First-principles data

## an O vacancy near the interface of Al2O3 on cation-terminated In0.5Ga0.5As(001), 4.5 Å into the amorphous Al2O3 from interface 2, the lower cation-terminated (001) face of In0.5Ga0.5As against Al2O3, at a site bonded to 3 Al
HSE06 results
remark: one site in one model; one charge is only metastable; this method missed its lab check; includes rebonding
vertical charge transition level above the In0.5Ga0.5As VBM (charge 0 → +1): 0.04 eV
ionic relaxation energy in charge state +1 after a vertical transition from charge state 0: 1.93 eV
configuration-coordinate difference ΔQ between the +1 and 0 charge states: 6.3 amu^½ Å